First-principles data

The reaction OMe* + aniline → NHPh* + MeOH on α-cristobalite SiO2(101) with 4.9 OCH3 per nm² (1.63 nm² cell) was studied in r2SCAN+rVV10, where its N–Si bond length of the newly formed bond in the product equals 1.71 angstrom. Within r2SCAN+rVV10, the reaction NH3(g) → NH2* + H* (dissociative adsorption) at two neighbouring atoms of a step's edge (bare Si and bare Si) on stepped 4H-SiC(0001̄) surface with bilayer steps, H-terminated except at the reaction site (surface supercell of 2.62 nm²) is found to have a length of the newly formed N-Si bond in the product of 1.72 angstrom and a length of the newly formed H-Si bond in the product of 1.50 angstrom. Within r2SCAN+rVV10, the reaction Cl* + aniline → NHPh* + HCl on Cl/NH-terminated β-Si₃N₄(0001) (6.0 Cl nm⁻², 6.0 NH nm⁻²) (supercell area of 1.50 nm²) is found to have a N–Si bond length of the newly formed bond in the product of 1.73 angstrom.